Computed values

* MgTaAs2 (P63/mmc), (10-13) surface plane: r²SCAN surface energy per unit area 0.99 J/m²
* Hg2Nb8N7 (P-3m1), (0001) surface: r²SCAN surface energy per unit area 0.65 J/m²
* TaWTcC2N (P3m1), (01-12) surface plane: r²SCAN surface energy per unit area 3.17 J/m²
* V3Re2Os2Al (I4/mmm), (1 1 8) surface plane: r²SCAN surface energy per unit area 3.25 J/m²
* LiPbB5O10 (P21/c), (1 0 0) surface plane: r²SCAN surface energy per unit area 0.80 J/m²
* Ba2MgSe3 (Pnma), (2 1 0) surface plane: r2SCAN+rVV10 surface energy per unit area 0.58 J/m²
* ZrCu2Zn3 (P6/mmm), (21-31) surface plane: r²SCAN surface energy per unit area 1.70 J/m²
* AcCuSb2 (P4/nmm), (1 0 2) surface plane: r2SCAN+rVV10 surface energy per unit area 0.88 J/m²
* Ta3C2 (R3m), (10-14) surface: r²SCAN surface energy per unit area 2.73 J/m²
* Bi6Al5IrW6O36 (P321), (10-12) surface: r²SCAN (remark: perhaps lowered by a distortion) surface energy per unit area 0.65 J/m²
* LuAP (LuAP), (0 1 0) surface plane: r²SCAN surface energy per unit area 1.75 J/m²
* GaCrO3 (R32), (01-12) surface plane: r2SCAN+U surface energy per unit area 1.58 J/m²
* Zr2NbGe2 (P4/mbm), (3 1 0) surface plane: r²SCAN surface energy per unit area 2.14 J/m²
* calcium scandate (Cmcm), (1 1 0) surface plane: r²SCAN surface energy per unit area 1.38 J/m²
* TiCo5 (P4/mmm), (1 1 2) surface plane: r²SCAN surface energy per unit area 2.48 J/m²
* Na3LiMo6Se8 (P-1), (010) surface: r²SCAN surface energy per unit area 0.39 J/m²
* trinickel boride (Pnma), (1 2 0) surface plane, no spin: r²SCAN surface energy per unit area 2.73 J/m²
* ordered ZrFeGe0.5Si0.5 (Pmc21), (0 1 2) surface plane: r²SCAN surface energy per unit area 2.43 J/m²
* ordered Ta0.5Nb0.5O2 (P21), (1 1 0) surface plane: r²SCAN surface energy per unit area 1.06 J/m²
* Sr2Pd2In (C2/c), (1 1 -1) surface plane: r2SCAN+rVV10 surface energy per unit area 0.92 J/m²
* Cu2NS4 (P2/m), (0 0 1) surface plane: r2SCAN+rVV10 surface energy per unit area 0.04 J/m²
* Na5IO6 (C2/m), (1 1 0) surface plane: r²SCAN surface energy per unit area 0.73 J/m²
* ZnBeSe2 (Pmn21), (190) surface: r²SCAN surface energy per unit area 0.40 J/m²
* Be4Si3C5 (I-4m2), (0 0 1) surface plane: r²SCAN surface energy per unit area 2.41 J/m²